{"compound": "tetragonal Ge3Si7", "space_group": "I-4m2", "system": "V_{Si}^{0} center (site 4 of 4), 50-atom host supercell, Si-rich regime", "method": "PET-OMat-S (machine-learned potential)", "formation energy [eV]": 2.46}
{"compound": "SnGe6", "space_group": "P-1", "system": "neutral Ge-on-Sn antisite, 28-atom cell, Ge-rich", "method": "MS0", "remark": "doubtful: it includes the strain energy of another functional's geometry", "formation energy [eV]": 0.11}
{"compound": "tetragonal La2Pd3AuGa4", "space_group": "P-4m2", "system": "Au_{La}^{0} center, relative to the pure elements, supercell of 30 atoms", "method": "DFT (r2SCAN)", "formation energy [eV]": 3.31}
{"compound": "rhombohedral Y8CTe3S3", "space_group": "R-3m", "system": "H_{i}^{0} center, relative to the pure elements, supercell of 30 atoms", "method": "hybrid DFT (HSE06)", "remark": "doubtful: it includes the strain energy of another functional's geometry", "formation energy [eV]": -0.63}
{"compound": "rhombohedral Hf3ZrN4", "space_group": "R3m", "system": "V_{Zr}^{0} center, relative to the pure elements, supercell of 32 atoms", "method": "DFT (r2SCAN)", "formation energy [eV]": 3.34}
{"compound": "Ta10Ga6C", "space_group": "P-31m", "system": "neutral O interstitial, 34-atom cell, from the pure elements", "method": "DFT (r2SCAN)", "formation energy [eV]": -3.20}
{"compound": "SrCaMnO4", "space_group": "I4mm", "system": "neutral Mn-on-Sr antisite, 28-atom cell, from the pure elements", "method": "DFT (r2SCAN)", "formation energy [eV]": 3.72}
{"compound": "AlSCl", "system": "V_{Al}^{0} center in a sheet, relative to the pure elements, supercell of 36 atoms", "method": "DFT (r2SCAN)", "formation energy [eV]": 6.70}
{"compound": "NaBa2Ta3O9", "space_group": "P-3m1", "system": "neutral Ta vacancy (site 1 of 2), 30-atom cell, from the pure elements", "method": "MACE-MPA-0 (machine-learned potential)", "formation energy [eV]": 3.54}
{"compound": "In4AsSb3", "space_group": "Pm", "system": "neutral As vacancy, 32-atom cell, from the pure elements", "method": "hybrid DFT (HSE06)", "remark": "doubtful: it includes the strain energy of another functional's geometry", "formation energy [eV]": 2.90}
{"compound": "cubic Ca4Ir", "space_group": "Pm-3m", "system": "V_{Ca}^{0} center (12-fold site), 40-atom host supercell, Ca-rich regime", "method": "mBEEF", "remark": "doubtful: it includes the strain energy of another functional's geometry", "formation energy [eV]": 0.33}
{"compound": "tetragonal Pd12Au3Sb", "space_group": "P4/mmm", "system": "V_{Au}^{0} center (site 1 of 2), relative to the pure elements, supercell of 32 atoms", "method": "DFT (r2SCAN)", "formation energy [eV]": 1.69}
{"compound": "LaPdZnGe2", "space_group": "I-4m2", "system": "neutral La-on-Pd antisite, 25-atom cell, from the pure elements", "method": "hybrid DFT (HSE06)", "remark": "doubtful: it includes the strain energy of another functional's geometry", "formation energy [eV]": 3.68}
{"compound": "tetragonal Ge2Si3", "space_group": "I-4m2", "system": "Si_{i}^{0} center, 30-atom host supercell, Ge-rich regime", "method": "AM05", "remark": "doubtful: it includes the strain energy of another functional's geometry", "formation energy [eV]": 3.07}
{"compound": "Zr2Cu2Ga3", "space_group": "P21/m", "system": "neutral Ga interstitial, 28-atom cell, from the pure elements", "method": "DFT (r2SCAN)", "formation energy [eV]": 1.10}
{"compound": "Sc3TlB", "space_group": "Pm-3m", "system": "neutral Sc vacancy, 35-atom cell, from the pure elements", "method": "DFT-PBEsol", "formation energy [eV]": 3.79}